| crystal | system | method | remark | result |
|---|---|---|---|---|
| clean (0001) surface of ruthenium in comparison with amorphous Al2O3 bearing 7.2 OH per square nanometer | initial uptake of trimethylaluminium after the inhibitor aniline (100 Pa; a layer with a one-molecule gap in each cell wherever it stays), at 10 Pa precursor | transition-state theory on rev-vdW-DF2//r²SCAN+rVV10 (no better than guessing on published processes) | this method missed its lab check on sticking probabilities; first steps on ideal surfaces, not a film's selectivity; one patch of a glass that a learned potential made; the slab has a lower form; this approach missed its lab check on selectivity; uptake on Ru(0001) may be too high | log10 of the uptake rate ratio of Ru(0001) to Al2O3 at 150 °C 0.0; log10 of the uptake rate ratio of Ru(0001) to Al2O3 at 250 °C 0.0; log10 of the uptake rate ratio of Ru(0001) to Al2O3 at 350 °C 0.0 |
| substitutional P on Si sites at the WSi2(110)/TiN(111) interface (tetragonal WSi2, Ti-terminated TiN) | solute coverage 1 atom per 0.71 nm², 4:9 coincidence cell, 0.2° rotation, TiN strained 1.2% and 0.4% | RPBE | the same calculation in r2SCAN missed its lab check; an idealized interface, with no sites tried inside the TiN; the conductor would break within itself first | Rice-Wang ΔW_sep per solute, solute retained on the cleaved TiN surface (< 0 embrittling) -0.70 eV |
| reaction CHNH* → CH* + NH* on Si/Ti-terminated C54-TiSi2(131) (axes a < b < c) | - | optB88-vdW//rev-vdW-DF2 | not checked against measurements | reaction energy relative to isolated adsorbed species, without coadsorbate interactions -1.12 eV |
| pristine platinum (111) surface | one impact of a neutral 6.8 eV Xe atom, configuration of maximum force on the projectile, approach at 45° from perpendicular, extrapolated incoming path passing two first-layer Pt atoms at 1.08 and 1.87 Å, target temperature 0 K | r²SCAN molecular dynamics | one trajectory, not a mean | force experienced by the projectile 9.3 eV/Å; projectile distance to the closest platinum atom 2.23 Å; height of the topmost host atom minus that of the projectile -1.79 Å; E_k(projectile) 3.04 eV |
| wurtzite Al0.75Sc0.25N with Zn on 8.33% of the cation sites and O on 8.33% of the anion sites | stress-free, one quasi-random Al32Sc12Zn4N44O4 cell, single domain | r²SCAN+rVV10 | - | clamped-ion piezoelectric coefficient e33 -0.50 C m⁻²; e33 − e33^(0), with e33^(0) the clamped-ion term 2.85 C m⁻²; unrelaxed-ion elastic constant C33 380 GPa |
| a 4-atom Al cluster on a free monolayer of MoS2, with one top S in 16 missing | lowest heaped or upright form | r²SCAN+rVV10 | - | shortest intracluster Al–Al distance 2.57 Å; distance to the nearest surface S atom 2.38 Å; net Bader charge of the cluster 2.64 e; net spin magnetization of the cluster by Hirshfeld partitioning 0.0 μB; cluster–support adhesion energy, E_adh (gas-phase cluster fixed in the adsorbed geometry as reference, positive for binding) 5.74 eV |
| gaseous WFCl2 | name: dichlorofluorotungsten | r²SCAN-D4//ωB97X-D3(BJ) | not checked against measurements; a ground state's spin is unsure | adiabatic IE 8.13 eV; electron affinity E(optimized neutral) − E(optimized anion) 1.42 eV; anion vertical detachment energy 2.37 eV |
| bare Mo(110) | reaction GaCl3 → GaCl2* + Cl* at a full inhibitor layer of butanethiol (bound by BuSH → C4H9S* + ½ H2; 5.9 per nm²), 1.54 nm² cell, gas at 10 Pa | transition-state theory on rev-vdW-DF2//r²SCAN+rVV10 | not checked against measurements; from a constrained structure, not a true saddle; other bonds change too; the inhibitors move aside, over an unknown barrier; the top may be a constrained point on the way into the layer; with estimated vibrations | log₁₀ of the net reaction rate per surface site (s⁻¹) at 150 °C, side reactions ignored -17.4; log₁₀ of the net reaction rate per surface site (s⁻¹) at 250 °C, side reactions ignored -14.1; log₁₀ of the net reaction rate per surface site (s⁻¹) at 350 °C, side reactions ignored -11.9 |
| OH-covered SiO2 (101) surface (α-cristobalite model) with 4.9 (Si-O)3Si-OH groups per nm² | etch step (*O)SiF3 + HF(g) → *OH + SiF4(g) (HF breaking the last Si-O back bond, with a neighbouring group of the surface as the proton's relay; once the site has reacted with 2 HF), surface unit cell of 1.63 nm² | transition-state theory on ωB97M-V//r²SCAN+rVV10 | r2SCAN+rVV10 missed its lab check on barriers | log10 of the pseudo-first-order rate constant in s⁻¹ per free site, from the gas at 1 Torr and 250 °C -10.1; log10 of the pseudo-first-order rate constant in s⁻¹ per free site, from the gas at 1 Torr and 600 °C -5.9; log10 of the unimolecular rate constant in s⁻¹ at 25 °C, adsorbed state to transition state -18.1; log10 of the unimolecular rate constant in s⁻¹ at 250 °C, adsorbed state to transition state -5.9; log10 of the unimolecular rate constant in s⁻¹ at 600 °C, adsorbed state to transition state 0.5 |
| TaH3Cp adsorbed on Si-terminated TaSi2(10-12) | - | rev-vdW-DF2 | the surface itself rearranges | max. Ta-H bond length (adsorbate) 2.02 Å |
| GaN in the B4 (wurtzite) structure | single-domain (0001) epitaxial film, -3% in-plane biaxial strain | r²SCAN+rVV10 | not checked against measurements | piezoelectric constant e33 0.49 C m⁻²; piezoelectric constant e31 -0.73 C m⁻²; piezoelectric constant e15 -0.48 C m⁻²; effective piezoelectric stress coefficient e31,f of a clamped film -0.85 C m⁻² |
| pristine rhodium (111) substrate | O atom (bonded to 3 Rh of the surface) of the adsorbed product of the step OH* → O* + H* (earlier: OH is adsorbed alone), adsorption density 1.01 nm⁻² | r²SCAN ΔSCF on r²SCAN+rVV10 geometries | the product may have lower forms | O 1s core-level binding energy relative to E_F (calibrated against one experimental peak) 529.76 eV |